Calculated properties

orthorhombic GdMnGe2O7 (space group Cmme, orthorhombic) by EV93 => highest spin moment of any atom 6.765 μB
rhombohedral Sc2InSe(11-20) slab (space group R-3m, rhombohedral), 7.3 Å thin film by SevenNet-0 (machine-learned potential) => specific surface energy 0.9 J/m²
CaAu2GaGe (space group P4/nmm), (100) surface, 4.3 Å film by DFT-HSE06 (remark: doubtful) => density of electronic states g(E) within roughly 0.2 eV on either side of the Fermi level 0.296 states/eV per atom
tetragonal Cs2TiClBr5 (space group I4mm, tetragonal) by PET-OMat-S+D3(BJ) (machine-learned potential) (remark: without LO-TO splitting) => ω_max(Γ) 306 cm-1